According to r2SCAN, HgCdSTe [R3m] has a volume per atom of 30 A^3/atom.
At the PBEsol level, Ba2MnB2O6 [C2/m] (magnetic moments reversed on every other (001) plane) shows a volume per atom of 13 A^3/atom.
At the SG4 level, MgTa2S4 [Imm2] (at 4 GPa) shows a volume per atom of 17 A^3/atom.
At the PBEsol level, AlB5N6 [P3m1] (-2.4% biaxial strain in the (10-10) plane) shows a volume per atom of 6 A^3/atom.
According to rev-vdW-DF2, GaAlNSb [Pmn21] (remark: doubtful: the cell's symmetry or starting geometry may have kept it from a lower structure) has a volume per atom of 19 A^3/atom.
According to PBEsol, BaAg2SnSe3Te [P1] has a volume per atom of 28 A^3/atom.
At the rev-vdW-DF2 level, RuNiCu [Imm2] (at 5 GPa) shows a volume per atom of 12 A^3/atom.
At the PET-OMat-S (machine-learned potential) level, Ba2LuInAu2Te6 [C2/m] shows a volume per atom of 32 A^3/atom.